Calculated properties

Calculations on orthorhombic Mg3 Rh1 Zn1 (Pmmn) with DFT-r2SCAN yield a volume-normalized absorption cross section of a small nanosphere in water (400–700 nm) of 21 μm²/μm³ and a volume-normalized absorption cross section of a small nanosphere in water (700–1350 nm) of 5.1 μm²/μm³.
With DFT-r2SCAN, we obtain for orthorhombic In4 Pt1 Sr1 (Cmcm) a volume-normalized absorption cross section of a small nanosphere in water (400–700 nm) of 18 μm²/μm³ and a volume-normalized absorption cross section of a small nanosphere in water (700–1350 nm) of 4.0 μm²/μm³.
Calculations on LaAlGe (P63/mmc) with DFT-r2SCAN yield a volume-normalized absorption cross section of a small nanosphere in water (400–700 nm) of 17 μm²/μm³ and a volume-normalized absorption cross section of a small nanosphere in water (700–1350 nm) of 5.3 μm²/μm³.
Calculations on monoclinic C1 Mo1 W1 (P21/c) with DFT-r2SCAN yield a volume-normalized absorption cross section of a small nanosphere in water (400–700 nm) of 12 μm²/μm³ and a volume-normalized absorption cross section of a small nanosphere in water (700–1350 nm) of 4.1 μm²/μm³.